DFT results

MgZn3O4 in Pm / LDA / hole mass (harmonic mean over directions): 0.692 m_e
CdH₂O₂, N_O in a sheet, 1 of 14 replaced / SevenNet-0 (machine-learned potential) / substitution energy: 4.3 eV